DFT results

tetragonal Nb5Se4 [I4/m] by r2SCAN+rVV10 -> G 57 GPa, tensile modulus 148 GPa
cubic Ta6Ni8Be15 [Fm-3m] by r2SCAN meta-GGA -> G 143 GPa, tensile modulus 346 GPa